Computed values

Ca2CoWO6 (space group P21/c); r2SCAN+U; magnetic moment per atom: 0.00 Bohr magnetons per atom
perovskite CaNbO$_{3}$(001) surface; PBEsol; γ$_{surf}$: 1.34 J m⁻²
SrGeTeO$_{6}$ (space group P312); the study of doping limits (r2SCAN, against HSE06's band edges); p-type Fermi level limit above E$_{v}$: 1.89 eV
baryte (barium sulfate); r2SCAN; E$_{f}$: -2.45 eV/atom [expt.: formation enthalpy = -1465 kJ/mol (298.15 K)]
Li3Nb4VO12 (space group P1); r2SCAN; V/N: 10.7 Å3/atom
ZnCN$_{2}$ (zinc cyanamide) (space group R-3m), (01-12) slab; r2SCAN+rVV10; γ$_{surf}$: 0.59 J m⁻²
Cu2ZnSnSeS3 (space group P1); r2SCAN; density ρ: 4.90 g/cm3; energy relative to competing phases: 13 meV per atom; E$_{coh}$: 3.53 eV/atom
Mg$_{9}$Sn$_{5}$ (space group P6$_{3}$/m); r2SCAN; V/N: 23.9 Å3/atom
Cu₂HgSnTe₂S₂ (space group C2), V_Cu⁰ center, Cu-rich chemical potentials; r2SCAN+rVV10; formation energy: 0.53 eV
HgZnGeS$_{4}$ (space group I-4); HSE06; calculated band gap E$_{g}$: 2.46 eV
Sc$_{15}$Mo$_{8}$ReO$_{48}$ (space group Fmm2); r2SCAN; compression modulus: 199 GPa
Ag$_{3}$BiO$_{3}$ (space group I4$_{1}$); r2SCAN; E$_{f}$: -0.56 eV/atom
BiSc$_{3}$S$_{6}$ (space group P2$_{1}$/m); r2SCAN+D4; magnetic moment per atom: 0.00 Bohr magnetons per atom
Fe$_{7}$Al$_{3}$(510) surface (space group C2/m); r2SCAN; work function φ: 4.73 eV
SrLa2Se4 (space group I-42d); r2SCAN+rVV10; modulus of elasticity in shear: 34 GPa; Young modulus: 87 GPa
L12 Pd$_{3}$Au(221) surface (space group Pm-3m); RPBE; γ$_{surf}$: 1.11 J m⁻²
La3Rh6Sb5 (space group Pmmn); r2SCAN; modulus of elasticity in shear: 33 GPa; Young modulus: 90 GPa
Sr$_{2}$GeO$_{4}$ (strontium orthogermanate) (space group Pna2$_{1}$); HSE06; calculated lowest direct bandgap: 5.47 eV
ordered V$_{2}$In$_{0.5}$Ga$_{0.5}$C (space group P-6m2); r2SCAN; V/N: 12.5 Å3/atom
ZnPbBiSb(10-11) surface (space group R3m); r2SCAN+rVV10 (remark: perhaps lowered by a distortion); γ$_{surf}$: 0.52 J m⁻²
MgNiIn$_{4}$(010) surface (space group Cmcm), nonmagnetic calculation; r2SCAN; work function φ: 4.12 eV
MnGa$_{7}$Mo$_{8}$O$_{32}$ (space group Fmm2); r2SCAN+U; V/N: 10.6 Å3/atom
HfTi$_{2}$Ge (space group Cmcm); r2SCAN; density ρ: 8.14 g/cm3; energy relative to competing phases: -1 meV per atom; E$_{coh}$: 5.46 eV/atom; DOS at E$_{F}$: 0.69 per eV per atom
kingstonite (Rh$_{3}$S$_{4}$); r2SCAN; density ρ: 6.48 g/cm3; energy relative to competing phases: -9 meV per atom; E$_{coh}$: 4.64 eV/atom; DOS at E$_{F}$: 0.21 per eV per atom
LaSb (lanthanum antimonide) (space group P4/mmm), (101) slab; r2SCAN+rVV10; γ$_{surf}$: 0.76 J m⁻²
W$_{3}$O$_{8}$ (space group Pbam); r2SCAN; density ρ: 8.18 g/cm3; energy relative to competing phases: 23 meV per atom; E$_{coh}$: 6.50 eV/atom; DOS at E$_{F}$: 0.17 per eV per atom
CdGa$_{2}$Se$_{2}$S$_{2}$(110) surface (space group C2); r2SCAN+rVV10 (remark: may be polar); γ$_{surf}$: 0.62 J m⁻²
antiperovskite Sr$_{3}$PbO (space group Pm-3m); r2SCAN+rVV10; modulus of elasticity in shear: 41 GPa; Young modulus: 95 GPa
SrGa$_{4}$O$_{7}$ (space group C2/c); a search for hops corrected in HSE06 (with a learned potential, which alone relaxed some or all structures); E$_{m}$ (H_i, lowest-barrier path, HSE06): 0.775 eV
Pd$_{4}$Pt$_{4}$Cd(211) surface (space group I4/mmm); r2SCAN; γ$_{surf}$: 1.73 J m⁻²
La$_{18}$Ni$_{12}$O$_{41}$ (space group Cm); r2SCAN+U; compression modulus: 144 GPa
Ni$_{6}$InAs (space group P4/mmm); r2SCAN; compression modulus: 191 GPa